Calculated properties

CuSmLaO4 (No. 107); MACE-MPA-0 (machine-learned potential); G_Hill: 56.04 GPa; Young's modulus E in the Hill approximation: 147.1 GPa; elastic stiffness coefficient c11: 236.1 GPa; elastic stiffness coefficient c12: 127.4 GPa; elastic stiffness coefficient c13: 69.70 GPa; elastic stiffness coefficient c33: 190.8 GPa
rock-salt lithium bromide; r²SCAN; G_Hill: 18.75 GPa; Young's modulus E in the Hill approximation: 46.04 GPa; elastic stiffness coefficient c11: 49.71 GPa; elastic stiffness coefficient c12: 17.39 GPa; elastic stiffness coefficient c44: 20.71 GPa; vs experimental value: shear modulus = 14.7 GPa (rock salt, 300 K, Hill average of single-crystal elastic constants, ultrasonic pulse), Young's modulus = 37.67 GPa (NaCl structure, polycrystal, 298 K, Voigt-Reuss-Hill average of single-crystal constants, from single-crystal elastic constants), C11 = 39.2 GPa (NaCl type, single crystal, 300 K, adiabatic), C12 = 18.8 GPa (single crystal, 298 K), C44 = 19.1 GPa (rock salt, single crystal)
lonsdaleite-type tin; GFN1-xTB (tight binding); G_Hill: 20.52 GPa; Young's modulus E in the Hill approximation: 55.05 GPa; elastic stiffness coefficient c11: 87.81 GPa; elastic stiffness coefficient c12: 46.77 GPa; elastic stiffness coefficient c13: 39.21 GPa; elastic stiffness coefficient c33: 94.26 GPa; vs experimental value: Sn (I41/amd): shear modulus = 21 GPa (polycrystal, rolled), Young's modulus = 55 GPa (polycrystal, rolled)
In4SbAs3 (No. 215); GGA-PBE (remark: doubtful); G_Hill: 17.69 GPa; Young's modulus E in the Hill approximation: 46.91 GPa; elastic stiffness coefficient c11: 61.66 GPa; elastic stiffness coefficient c12: 36.57 GPa; elastic stiffness coefficient c44: 22.27 GPa; Poisson's ratio (Hill): 0.326
ZB gallium arsenide; MS2; G_Hill: 44.58 GPa; Young's modulus E in the Hill approximation: 111.4 GPa; elastic stiffness coefficient c11: 115.6 GPa; elastic stiffness coefficient c12: 53.53 GPa; elastic stiffness coefficient c44: 56.81 GPa; vs experimental value: shear modulus = 47 GPa (polycrystal, 298 K), Young's modulus = 116 GPa, C11 = 119 GPa (zincblende, 300 K, recommended value), C12 = 54.8 GPa, C44 = 59 GPa (zincblende)
Hf2CaSrO6 (No. 44); PBE+U; G_Hill: 75.89 GPa; Young's modulus E in the Hill approximation: 196.1 GPa; Poisson's ratio (Hill): 0.292; aggregate compressional wave velocity VP: 6.029 km s⁻¹; speed of sound (shear waves, polycrystal): 3.269 km s⁻¹
YAlO3 (No. 156); MACE-MPA-0 (machine-learned potential) (remark: doubtful: it relaxed to a cell whose proportions differ from the given one's by over 8%); G_Hill: 43.44 GPa; Young's modulus E in the Hill approximation: 111.0 GPa; elastic stiffness coefficient c11: 259.8 GPa; elastic stiffness coefficient c12: 105.4 GPa; elastic stiffness coefficient c13: 29.02 GPa; elastic stiffness coefficient c33: 73.79 GPa
TaSiC2 (No. 160); PET-OMat-S (machine-learned potential); G_Hill: 88.45 GPa; Young's modulus E in the Hill approximation: 230.2 GPa; elastic stiffness coefficient c11: 353.5 GPa; elastic stiffness coefficient c12: 111.8 GPa; elastic stiffness coefficient c13: 101.2 GPa; elastic stiffness coefficient c33: 400.9 GPa
GaSc3N4 (No. 221); GGA-PBE; G_Hill: 140.1 GPa; Young's modulus E in the Hill approximation: 338.7 GPa; elastic stiffness coefficient c11: 352.0 GPa; elastic stiffness coefficient c12: 114.4 GPa; elastic stiffness coefficient c44: 156.5 GPa; Poisson's ratio (Hill): 0.208
Al3GaIn2N6 (No. 156); DFT-LDA; G_Hill: 152.6 GPa; Young's modulus E in the Hill approximation: 377.3 GPa; elastic stiffness coefficient c11: 465.9 GPa; elastic stiffness coefficient c12: 143.5 GPa; elastic stiffness coefficient c13: 97.89 GPa
Al2Ga5InTe8 (No. 156); PET-OMAD-S+D3(BJ) (machine-learned potential); G_Hill: 19.41 GPa; Young's modulus E in the Hill approximation: 48.98 GPa; elastic stiffness coefficient c11: 72.24 GPa; elastic stiffness coefficient c12: 23.82 GPa; elastic stiffness coefficient c13: 16.32 GPa; elastic stiffness coefficient c33: 55.23 GPa
InYN2 (No. 156); DFT-LDA; G_Hill: 33.38 GPa; Young's modulus E in the Hill approximation: 91.22 GPa; elastic stiffness coefficient c11: 203.9 GPa; elastic stiffness coefficient c12: 118.8 GPa; elastic stiffness coefficient c13: 108.2 GPa
MoTa2Si6 (No. 71); PET-OMat-S (machine-learned potential); G_Hill: 135.4 GPa; Young's modulus E in the Hill approximation: 326.1 GPa; Poisson's ratio (Hill): 0.204; aggregate compressional wave velocity VP: 6.728 km s⁻¹; speed of sound (shear waves, polycrystal): 4.103 km s⁻¹; elastic Debye temperature θD: 555.0 K
Ge2Al2Te5 (No. 164); DFT-LDA; G_Hill: 20.20 GPa; Young's modulus E in the Hill approximation: 51.96 GPa; elastic stiffness coefficient c11: 91.89 GPa; elastic stiffness coefficient c12: 32.11 GPa; elastic stiffness coefficient c13: 22.15 GPa; elastic stiffness coefficient c33: 48.94 GPa
V3MnAg2O8 (No. 160); SevenNet-0 (machine-learned potential) (remark: not the ground state); G_Hill: 16.36 GPa; Young's modulus E in the Hill approximation: 45.51 GPa; elastic stiffness coefficient c11: 126.0 GPa; elastic stiffness coefficient c12: 62.37 GPa; elastic stiffness coefficient c13: 43.26 GPa; elastic stiffness coefficient c33: 89.75 GPa
TaFeO2Se2 (No. 10); PET-OMat-S (machine-learned potential); G_Hill: 46.15 GPa; Young's modulus E in the Hill approximation: 120.3 GPa; Poisson's ratio (Hill): 0.304; aggregate compressional wave velocity VP: 4.821 km s⁻¹; speed of sound (shear waves, polycrystal): 2.560 km s⁻¹; elastic Debye temperature θD: 332.7 K
Sn2AlN (No. 194); PET-OMAD-S (machine-learned potential); G_Hill: 23.66 GPa; Young's modulus E in the Hill approximation: 63.38 GPa; elastic stiffness coefficient c11: 110.2 GPa; elastic stiffness coefficient c12: 51.14 GPa; elastic stiffness coefficient c13: 48.90 GPa; elastic stiffness coefficient c33: 80.67 GPa
FeNi3Si4 (No. 146); MACE-MPA-0 (machine-learned potential); G_Hill: 92.49 GPa; Young's modulus E in the Hill approximation: 241.3 GPa; elastic stiffness coefficient c11: 326.2 GPa; elastic stiffness coefficient c12: 140.7 GPa; elastic stiffness coefficient c13: 150.3 GPa; elastic stiffness coefficient c33: 315.7 GPa
Ti3VC2N2 (Cm); GFN1-xTB (tight binding); G_Hill: 122.1 GPa; Young's modulus E in the Hill approximation: 314.7 GPa
Mn3PdNi4 (Cmmm); MACE-MPA-0 (machine-learned potential); G_Hill: 49.11 GPa; Young's modulus E in the Hill approximation: 132.1 GPa
CdHgSeTe (No. 156); Stillinger-Weber (force field); G_Hill: 20.35 GPa; Young's modulus E in the Hill approximation: 53.34 GPa; elastic stiffness coefficient c11: 74.38 GPa; elastic stiffness coefficient c12: 33.26 GPa; elastic stiffness coefficient c13: 31.51 GPa; elastic stiffness coefficient c33: 81.02 GPa
TaNbN2 (P3m1); PET-MAD-S 1.6 (machine-learned potential); G_Hill: 62.40 GPa; Young's modulus E in the Hill approximation: 172.2 GPa; elastic stiffness coefficient c11: 288.4 GPa; elastic stiffness coefficient c12: 194.2 GPa; elastic stiffness coefficient c13: 163.7 GPa; elastic stiffness coefficient c33: 619.0 GPa
WTa (No. 65); SevenNet-l3i5 (machine-learned potential); G_Hill: 58.86 GPa; Young's modulus E in the Hill approximation: 163.8 GPa; Poisson's ratio (Hill): 0.391; aggregate compressional wave velocity VP: 4.316 km s⁻¹; speed of sound (shear waves, polycrystal): 1.823 km s⁻¹; elastic Debye temperature θD: 238.2 K
Zn3SSe2 (No. 119); SevenNet-0 (machine-learned potential); G_Hill: 24.52 GPa; Young's modulus E in the Hill approximation: 65.05 GPa; elastic stiffness coefficient c11: 102.1 GPa; elastic stiffness coefficient c12: 33.42 GPa; elastic stiffness coefficient c13: 52.46 GPa; elastic stiffness coefficient c33: 80.90 GPa
TiHf3O8 (No. 215); GGA-PBE; G_Hill: 52.06 GPa; Young's modulus E in the Hill approximation: 145.0 GPa; elastic stiffness coefficient c11: 376.0 GPa; elastic stiffness coefficient c12: 148.8 GPa; elastic stiffness coefficient c44: 28.99 GPa
SnSi11 (No. 156); GGA-PBEsol; G_Hill: 48.84 GPa; Young's modulus E in the Hill approximation: 123.1 GPa; elastic stiffness coefficient c11: 153.2 GPa; elastic stiffness coefficient c12: 58.02 GPa; elastic stiffness coefficient c13: 43.21 GPa; elastic stiffness coefficient c33: 176.9 GPa
NbTi2HfO8 (No. 65); CHGNet 0.3.0 (machine-learned potential); G_Hill: 64.77 GPa; Young's modulus E in the Hill approximation: 173.6 GPa; Poisson's ratio (Hill): 0.340; aggregate compressional wave velocity VP: 6.733 km s⁻¹; speed of sound (shear waves, polycrystal): 3.315 km s⁻¹; elastic Debye temperature θD: 489.2 K
Hg2SeTe (No. 156), with the lattice vectors of Cd2SeTe; GGA-PBE (remark: doubtful); G_Hill: 11.06 GPa; Young's modulus E in the Hill approximation: 30.54 GPa; elastic stiffness coefficient c11: 57.22 GPa; elastic stiffness coefficient c12: 39.22 GPa; elastic stiffness coefficient c13: 29.48 GPa; elastic stiffness coefficient c33: 71.56 GPa
AlGaPSb (No. 25); GGA-PBEsol; G_Hill: 37.24 GPa; Young's modulus E in the Hill approximation: 94.06 GPa; Poisson's ratio (Hill): 0.263; Vickers hardness (empirical model): 5.624 GPa; aggregate compressional wave velocity VP: 5.210 km s⁻¹
La2LuAlO6 (C2/m); MACE-MPA-0+D3(BJ) (machine-learned potential); G_Hill: 66.37 GPa; Young's modulus E in the Hill approximation: 176.7 GPa; Poisson's ratio (Hill): 0.331; aggregate compressional wave velocity VP: 5.876 km s⁻¹; speed of sound (shear waves, polycrystal): 2.952 km s⁻¹; elastic Debye temperature θD: 424.1 K
Nb2Ti7 (No. 187); PET-OMat-S (machine-learned potential); G_Hill: 42.27 GPa; Young's modulus E in the Hill approximation: 113.3 GPa; elastic stiffness coefficient c11: 203.5 GPa; elastic stiffness coefficient c12: 95.45 GPa; elastic stiffness coefficient c13: 57.57 GPa; elastic stiffness coefficient c33: 231.4 GPa
VHfO4 (No. 31); MACE-MPA-0 (machine-learned potential); G_Hill: 40.62 GPa; Young's modulus E in the Hill approximation: 111.2 GPa; ΔE relative to I-4m2: -7.07 meV per atom; Poisson's ratio (Hill): 0.368; aggregate compressional wave velocity VP: 5.592 km s⁻¹; speed of sound (shear waves, polycrystal): 2.552 km s⁻¹